InSiTe3, substitutional aluminum impurity at the silicon site in a sheet, sublattice concentration 1/6 | DFT-PBEsol (remark: doubtful) | work function: 5.3 eV
Ti4CrAlC2 [#187], (11-20) surface plane, thickness t = 7.5 Å | DFT-r2SCAN (remark: doubtful) | density of electronic states g(E) within roughly 0.2 eV on either side of the Fermi level: 0.531 states/eV per atom | spin polarization around the Fermi energy: 11.34 %
fluorite-type PtSn2 [#225], substitutional gallium impurity at the platinum site, sublattice concentration 1/8 | DFT-r2SCAN | unit cell dimension a: 6.523 Å | average distance from the dopant site to its 8 nearest neighbors: 2.883 Å | relative change in mean atomic volume: 1.952 %
FeMoO4Cl [#129], two-dimensional (2D) nanosheet, 1-layer-thick film | rev-vdW-DF2 (remark: not the ground state) | ionization potential (IP): 7.7 eV
Ni2Ge [P63/mmc], Al substituting for Ni (14-fold site), 25% Al | DFT-HSE06 | density of electronic states g(E) within roughly 0.4 eV on either side of the Fermi level: 0.217 states/eV per atom
rutile GeO2 [P42/mnm], W substituting for Ge, 1 in 16 | DFT-r2SCAN | ΔE_sub: 0.5 eV
Mo2Pd3 [#139], (001) surface plane, thickness t = 9.9 Å | DFT (LDA) (remark: doubtful: it includes the strain energy of another functional's geometry) | surface energy per unit area: 1.9 J/m²
Mg4IrRh3 [#166], substitutional aluminum impurity at the magnesium site (next to 3 Ir and 5 Rh), sublattice concentration 1/16 | DFT-r2SCAN | ΔE_sub: -1.8 eV
Y3Sc2InN6 [#12], substitutional hafnium impurity at the yttrium site (site 1 of 2), sublattice concentration 1/9 | SevenNet-l3i5+D3(BJ) (machine-learned potential) | ΔE_sub: -1.0 eV
HfTiAuN [#63], (001) surface plane, thickness t = 6.4 Å | DFT-r2SCAN | surface energy per unit area: 1.9 J/m²
Zr4PdAg [#123] | r²SCAN+SOC (remark: doubtful: it includes the strain energy of another functional's geometry) | formation energy per atom: -0.3 eV per atom
Sc5CoZn4 [P4/mmm], Al substituting for Zn (8-fold site), 1 in 16 | DFT-PBEsol | density of electronic states g(E) within roughly 0.4 eV on either side of the Fermi level: 0.765 states/eV per atom | spin polarization around the Fermi energy: 0.18 % | max. atomic spin moment ms: 0.643 Bohr magnetons